DFT results

crystal; symmetry; method; mean distance between the silver site and the 2 closest atoms [Å]
AgCu₇O₄; C2/m; DFT-r2SCAN; 2.172
AgNaZn₃O₄; Cm; DFT-r2SCAN; 2.369